{"formula": "In-Ga-O in the amorphous phase (In:Ga at. ratio 1:2)", "case": "O atom (bonded to 3 In and 1 Ga; 3.74 Å from the defect) at interstitial H (charge +1; as a hydroxyl; nearest metals Ga at 2.3 Å, In at 2.7 Å, Ga at 3.1 Å, In at 3.3 Å and Ga at 3.3 Å)", "xc": "r2SCAN meta-GGA", "remark": "not checked against measurements; a learned potential made the glass; without the cell's charged background, about 0.2 eV higher per unit of positive charge; with the core hole its sign may differ", "initial-state O 1s binding-energy shift (relative to its element's mean in the defect-free film) [eV]": 0.28, "initial-state O 1s binding-energy shift (relative to the same atom without the defect) [eV]": 0.28}
{"formula": "In-Ga-O in the amorphous phase (In:Ga at. ratio 1:5)", "case": "O atom (bonded to 1 In and 2 Ga; 3.36 Å from the defect) at interstitial H (charge -1; as a hydroxyl; nearest metals Ga at 2.5 Å, Ga at 2.6 Å, Ga at 2.8 Å, Ga at 3.0 Å and Ga at 3.2 Å)", "xc": "r2SCAN meta-GGA", "remark": "not checked against measurements; a learned potential made the glass; metals trap two of the electrons, and in HSE06 such forms are almost never as stable as charge +1; includes a lasting rearrangement of the glass; without the cell's charged background, about 0.2 eV higher per unit of positive charge; with the core hole its sign may differ", "initial-state O 1s binding-energy shift (relative to its element's mean in the defect-free film) [eV]": -0.06, "initial-state O 1s binding-energy shift (relative to the same atom without the defect) [eV]": -0.03}
{"formula": "Ga-Zn-O in the amorphous phase (Ga:Zn at. ratio 5:1)", "case": "O vacancy (charge +2)", "xc": "r2SCAN meta-GGA", "remark": "not checked against measurements; a learned potential made the glass; without the cell's charged background, about 0.2 eV higher per unit of positive charge; with the core hole its sign may differ; some sites include a lasting rearrangement of the glass", "initial-state O 1s binding-energy shift (averaged over the O within 4 Å of the defect, relative to the same atoms without it, mean over 35 sites) [eV]": 0.19, "initial-state O 1s binding-energy shift (averaged over the O within 4 Å of the defect, relative to the same atoms without it, lowest of 35 sites) [eV]": -0.29, "initial-state O 1s binding-energy shift (averaged over the O within 4 Å of the defect, relative to the same atoms without it, highest of 35 sites) [eV]": 0.46}